## TiNiPtGa [I-4m2]
DFT (r2SCAN) results
R at λ = 450 nm: 49 %
R at λ = 550 nm: 55 %
R at λ = 633 nm: 53 %
R at λ = 650 nm: 52 %

## NiIrTe6 [R-3]
DFT (r2SCAN) results
R at λ = 450 nm: 58 %
R at λ = 550 nm: 63 %
R at λ = 633 nm: 66 %
R at λ = 650 nm: 66 %

## ScFeRu [Imma]
DFT (r2SCAN) results
R at λ = 450 nm: 56 %
R at λ = 550 nm: 60 %
R at λ = 633 nm: 62 %
R at λ = 650 nm: 63 %

## Zr10IrSb5 [I422]
DFT (r2SCAN) results
R at λ = 450 nm: 40 %
R at λ = 550 nm: 45 %
R at λ = 633 nm: 54 %
R at λ = 650 nm: 55 %

## NbCrB4 [Immm]
DFT (r2SCAN) results
R at λ = 450 nm: 50 %
R at λ = 550 nm: 55 %
R at λ = 633 nm: 61 %
R at λ = 650 nm: 62 %

## V2CrCoIr2Al2 [P-4m2]
DFT (r2SCAN) results
R at λ = 450 nm: 62 %
R at λ = 550 nm: 53 %
R at λ = 633 nm: 50 %
R at λ = 650 nm: 49 %

## SrAg2Zn [Pnma]
DFT (r2SCAN) results
R at λ = 450 nm: 64 %
R at λ = 550 nm: 68 %
R at λ = 633 nm: 72 %
R at λ = 650 nm: 72 %

## RhNb3S6 [P6322]
DFT (r2SCAN) results
R at λ = 450 nm: 37 %
R at λ = 550 nm: 37 %
R at λ = 633 nm: 35 %
R at λ = 650 nm: 36 %